DFT results

isolated slab with 6 metal-atom layers built from bulk P21/c Hf0.5Zr0.5O2 in the (001) orientation, Hf and Zr in alternate planes, 2×1 cell, bare, doped with 2 Sm for Hf and 1 O vacancy per 53 Å² cell, dopants in the outermost cation layer at the face with the lower vacuum level before doping; LDA on r2SCAN+rVV10 geometries (remark: the same calculation in r2SCAN+rVV10 missed its lab check; includes a rearrangement of a face with the dopants in the middle); segregation energy from the film's middle (negative if favorable) -0.940 eV per Sm
a free-standing (100) film of 6 cation layers cut from polar orthorhombic (Pca21) HfO2, polar axis c, 1×2 cell, bare, doped with 2 Sm for Hf and 1 O vacancy per 51 Å² cell, dopants in the outermost cation layer; LDA on r2SCAN+rVV10 geometries (remark: the same calculation in r2SCAN+rVV10 missed its lab check; the doped film is only metastable; the doped film is only metastable with the dopants in the middle; includes a rearrangement of a face with the dopants in the middle); segregation energy from the film's middle (negative if favorable) -1.005 eV per Sm